| compound | symmetry | system | method | remark | algebraically smallest eigenvalue of P_ij, the elastic dipole tensor (positive if the crystal expands) [eV] | median of the three elastic dipole tensor eigenvalues (positive when the crystal tends to expand) [eV] | largest eigenvalue of the defect force-dipole tensor (positive when the defect expands the lattice) [eV] |
|---|---|---|---|---|---|---|---|
| hcp ruthenium | P63/mmc | vacancy, at the global minimum of its migration energy profile | r2SCAN meta-GGA | the same calculation in PBEsol missed its lab check | -9.0 | -8.6 | -8.6 |